Compound & Symmetry & Case & Theory & Remark & Surface energy referenced to the bulk and molecular H$_2$ [J/m2] \\
\hline
zinc blende Si$_{0.5}$Ge$_{0.5}$ & - & (110) face, film thickness: 15.7 Å, termination: H & DFT (PBEsol) & - & 0.294 \\
lonsdaleite elemental silicon & - & (10$\bar{1}$0) face, film thickness: 13.3 Å, termination: H & BLYP & doubtful: it includes the strain energy of another functional's geometry & 0.020 \\
GeSi$_2$ & C2/m, monoclinic & (100) face, film thickness: 11.8 Å, termination: H & SevenNet-0 (machine-learned potential) & - & 0.130 \\
Ge (germanium) & - & (111) face, film thickness: 6.6 Å, termination: H & PET-OMAD-S (machine-learned potential) & - & 0.273 \\
SnGe & Pmma & (100) surface, 4.3 Å film, hydrogen-capped & PET-OMAD-S (machine-learned potential) & - & 0.364 \\
zinc blende carborundum & - & (110) face, film thickness: 6.2 Å, termination: H & DFT (LDA) & - & -0.233 \\
ordered Sn$_{0.25}$Si$_{0.25}$Ge$_{0.5}$ & P3m1, trigonal & (11$\bar{2}$0) face, film thickness: 4.1 Å, termination: H & DFT (LDA) & doubtful: it includes the strain energy of another functional's geometry & 0.097 \\
ordered Sn$_{0.25}$Ge$_{0.75}$ & P$\bar{3}$m1, trigonal & (10$\bar{1}$0) face, film thickness: 7.2 Å, termination: H & DFT (PBEsol) & - & 0.301 \\
SnGe$_2$ & Imm2, orthorhombic & (010) face, film thickness: 6.4 Å, termination: H & PET-OMat-S (machine-learned potential) & - & 0.344 \\
hexagonal diamond (carbon) & - & (10$\bar{1}$0) face, film thickness: 6.5 Å, termination: H & PBE+D3(BJ) & - & -0.470 \\
SnSi$_2$Ge$_3$ & Imm2, orthorhombic & (010) face, film thickness: 12.1 Å, termination: H & DFT (PBEsol) & - & 0.273 \\
ordered Ge$_{0.75}$Si$_{0.25}$ & P3m1, trigonal & (11$\bar{2}$0) face, film thickness: 6.0 Å, termination: H & optB88-vdW & doubtful: it includes the strain energy of another functional's geometry & 0.392 \\
ordered Sn$_{0.25}$Si$_{0.75}$ & R3m, rhombohedral & (11$\bar{2}$0) face, film thickness: 10.2 Å, termination: H & DFT (PBE) & - & 0.086 \\
SnGeSi$_4$ & P3m1, trigonal & (11$\bar{2}$0) face, film thickness: 8.1 Å, termination: H & DFT (r2SCAN) & - & 0.121 \\
α-Sn & Fd-3m & (111) surface, 7.5 Å film, hydrogen-capped & PET-OMat-S (machine-learned potential) & - & 0.338 \\
Si5C & I-4m2 & (100) surface, 7.1 Å film, hydrogen-capped & PBEsol+D3(BJ) & doubtful: it includes the strain energy of another functional's geometry & -0.053 \\